Q: What does r²SCAN give for HfO₂, tetragonal, S.G. P42/nmc, cation sites 6.25% Gd and 6.25% Ta (no applied stress, one SQS realization with cell contents Hf₂₈Gd₂Ta₂O₆₄) (remark: not checked against measurements; the tetragonal cell is distorted, and is tetragonal only on average)?
A: The shortest edge of the pseudocubic cell is 5.087 Å, the middle edge of the pseudocubic cell is 5.090 Å and the longest edge of the pseudocubic cell is 5.222 Å.

Task: estimate the r²SCAN result for the antipolar Pbca phase of Hf₀.₅Zr₀.₅O₂ with Al and Ta substituted on 3.12% and 3.12% of the cation sites, respectively (no applied stress, one SQS realization with cell contents Hf₁₅Zr₁₅AlTaO₆₄) (remark: not checked against measurements).
Answer: shortest edge of the pseudocubic cell 5.013 Å, middle edge of the pseudocubic cell 5.067 Å and longest edge of the pseudocubic cell 5.229 Å

Task: estimate the DFT-LDA result for polar orthorhombic (Pca21) Hf0.5Zr0.5O2 with Si on 6.25% of the cation sites (clamped to the polar phase's (001) plane at 0% biaxial strain, in its own lowest orientation, one quasi-random Hf15Zr15Si2O64 cell) (remark: not checked against measurements).
Answer: shortest edge of the pseudocubic cell 4.965 Å, middle edge of the pseudocubic cell 4.979 Å and longest edge of the pseudocubic cell 5.227 Å

Task: estimate the r²SCAN+rVV10 result for the antipolar Pbca phase of ZrO₂ with Ca and Ta substituted on 3.12% and 6.25% of the cation sites, respectively (no applied stress, one SQS realization with cell contents Zr₂₉Ta₂CaO₆₄) (remark: not checked against measurements).
Answer: shortest edge of the pseudocubic cell 5.028 Å, middle edge of the pseudocubic cell 5.083 Å and longest edge of the pseudocubic cell 5.256 Å